Computed values

According to HSE06 ΔSCF on r²SCAN+rVV10 geometries, a surface Mg atom (bonded to H and 5 O; 0.1 Å above the adsorbate-free surface's top heavy atom; one of 3 alike) beside reacted trisilylamine (rearranged) on bare MgO (100) substrate (θ = 0.71 nm⁻²) (remark: its lab check passed, but had no case like this; its calibration, in a metal, may not carry over; other products may be lower) has an EB(Mg 2p3/2) (adsorbate-free surface E_vac = 0, calibrated to one experimental line) of 53.60 eV.